{"compound": "metal-ferroelectric-metal stack of (001)-oriented P4mm BaTiO₃ and Au(001) electrodes at zero bias", "system": "17 cation planes thick, ending in TiO2, fcc Au strained to fit the film, abrupt single-domain model", "method": "r2SCAN+rVV10", "remark": "not checked against measurements; carriers spilled into the film in r2SCAN+rVV10, so barriers and fields reflect a pinned band edge, not the interface", "out-of-plane polarization in the film's middle as a share of the bulk's [%]": 58}
{"compound": "short-circuited Mo(110)/Pca2_1-Hf₀.₅Zr₀.₅O₂(001)/Mo(110) heterostructure", "system": "8 cation planes thick, ordered alloy, bcc Mo strained to fit the film, abrupt single-domain model, polarization counted from cubic fluorite, with Ta in place of all the outermost cations and 1/2 O added for each outermost cation at its top interface, polarized away from the top interface", "method": "r2SCAN+rVV10", "remark": "not checked against measurements", "out-of-plane polarization in the film's middle as a share of the bulk's [%]": 89}
{"compound": "short-circuited WSi₂(001)/HfO₂(001)/WSi₂(001) capacitor with a ferroelectric Pca2_1 film and Si-terminated electrodes", "system": "8 cation planes thick, tetragonal WSi2 strained to fit the film, abrupt single-domain model, polarization counted from cubic fluorite", "method": "r2SCAN+rVV10", "remark": "not checked against measurements", "out-of-plane polarization in the film's middle as a share of the bulk's [%]": 114}
{"compound": "CoAl(110)/w-GaN(0001)/CoAl(110) heterostructure under short-circuit boundary conditions", "system": "8 cation planes thick, CsCl-type CoAl strained to fit the film, abrupt single-domain model", "method": "r2SCAN+rVV10", "remark": "not checked against measurements", "out-of-plane polarization in the film's middle as a share of the bulk's [%]": 101}
{"compound": "a shorted capacitor of tetragonal (P4mm) KNbO3 (001) between RuO2-ended SrRuO3(001) electrodes", "system": "17 cation planes thick, ending in KO, cubic perovskite SrRuO3 strained to fit the film, abrupt single-domain model", "method": "r2SCAN+rVV10", "remark": "not checked against measurements", "out-of-plane polarization in the film's middle as a share of the bulk's [%]": 70}
{"compound": "polar Pca2_1 ZrO₂(111) slab between the W faces of two WN(0001) electrodes shorted together", "system": "6 cation planes thick, NiAs-type WN strained to fit the film, abrupt single-domain model, polarization counted from cubic fluorite", "method": "r2SCAN+rVV10", "remark": "not checked against measurements", "out-of-plane polarization in the film's middle as a share of the bulk's [%]": 126}
{"compound": "metal-ferroelectric-metal stack of (001)-oriented P4mm BaTiO₃ and Pt(001) electrodes at zero bias", "system": "17 cation planes thick, ending in TiO2, fcc Pt strained to fit the film, abrupt single-domain model", "method": "r2SCAN+rVV10", "remark": "not checked against measurements; carriers spilled into the film in r2SCAN+rVV10, so barriers and fields reflect a pinned band edge, not the interface", "out-of-plane polarization in the film's middle as a share of the bulk's [%]": 76}
{"compound": "P4mm PbTiO₃(001) slab between two SrO-terminated SrRuO₃(001) electrodes held at the same potential", "system": "17 cation planes thick, ending in TiO2, cubic perovskite SrRuO3 strained to fit the film, abrupt single-domain model, with Sn in place of all the outermost cations at its top interface, polarized away from the top interface", "method": "r2SCAN+rVV10", "remark": "not checked against measurements; carriers spilled into the film in r2SCAN+rVV10, so barriers and fields reflect a pinned band edge, not the interface", "out-of-plane polarization in the film's middle as a share of the bulk's [%]": 62}